| formula | symmetry | system | method | calculated band gap [eV] |
|---|---|---|---|---|
| SOCl2 | P21/c | at 1 GPa | HSE06+D3 | 5.1 |
| monoclinic Hf4Ni3Au | Pm, monoclinic | - | HISS | 0.0 |
| orthorhombic Cs2Li2NiPdSe4 | Pmm2, orthorhombic | - | CAM-B3LYP | 4.1 |
| monoclinic C2N2O6S2 | C2/c, monoclinic | - | MN15 | 7.5 |
| NiCuPt | Imma | at 4.5 GPa | DFT (LDA) | 0.0 |
| tetragonal CoPtNi3Al5 | I4mm, tetragonal | (001) biaxial strain, ε = +3% | DFT (r2SCAN) | 0.0 |
| monoclinic Ba3Ag2Bi4 | C2/m, monoclinic | lattice fixed to that of Ba3Ag2Sb4 | HISS | 0.0 |
| cubic NbCu3 | Pm-3m, cubic | lattice fixed to that of NbRu3 | PBEsol+SOC | 0.0 |
| monoclinic Cd3Pb2Se3TeS | Cm, monoclinic | - | hybrid DFT (HSE06) | 2.0 |
| orthorhombic Cs2Te3 | Cmc2_1, orthorhombic | -1% uniaxial strain parallel to [100] | SCAN | 0.7 |
| trigonal MgLaNi2In2 | P-3m1, trigonal | - | DFT (LDA) | 0.0 |
| tetragonal MnNi5Fe2 | I4/mmm, tetragonal | -3% (001) biaxial strain, out-of-plane dimension fixed | DFT-PBEsol | 0.0 |